rev-vdW-DF2 run on hydroxylated (101) face of α-cristobalite SiO2 with 4.9 OH nm⁻² present as single silanols, band of the Si-O stretch of OH bonded to Si (mixed with the bend of OH bonded to Si; motion of the slab's own bonds; 4 modes per cell) at the reacting site before the step O-H* + InMe3 → O-InMe2* + CH4, 1.6 nm² surface cell (remark: not checked against measurements) finished: absolute IR intensity A per cell (E-field perpendicular to the surface) = 320 km/mol
LAK on r2SCAN geometries run on In-Ga-Zn oxide (amorphous, 3:1:1 metal atomic ratio), In atom (bonded to 5 O; 2.87 Å from the defect) at an O vacancy holding one H (charge +1; as H on metal; the missing O was bonded to 3 In and 1 Ga; nearest metals Ga at 2.0 Å, In at 2.3 Å, In at 2.4 Å, In at 2.5 Å and In at 2.9 Å) (remark: such values missed their lab check, which had only other elements; a learned potential made the glass) finished: QCC C_Q for In-115 = 185 MHz
DFT-HSE06 run on V_O + 2 H near the a-HfO2/a-In3GaZn2O8 interface, in the amorphous In3GaZn2O8, 6.4 Å away from interface 1 (remark: one site in one model; a lower structure may be missing; the passivant doesn't stay bonded at the defect; not checked against measurements) finished: −ΔE for the capture of 2 free H atoms, E_F at the VBM of a-In3GaZn2O8 = 9.57 eV, energy required to remove 2 H as free atoms, with E_F at the mid-gap of amorphous In3GaZn2O8 = 7.30 eV, −ΔE for the capture of 2 free H atoms, E_F at the CBM of a-In3GaZn2O8 = 5.04 eV
LAK on r2SCAN geometries run on amorphous In-Ga-O with In:Ga = 1:5, O atom (bonded to 3 Ga; 3.43 Å from the defect) at interstitial H (charge -1; as H on metal; nearest metals Ga at 1.6 Å, Ga at 2.6 Å, Ga at 3.1 Å, Ga at 3.2 Å and Ga at 3.3 Å) (remark: such values missed their lab check; a learned potential made the glass; usually not the lowest form at this charge) finished: C_Q(¹⁷O) = -5.19 MHz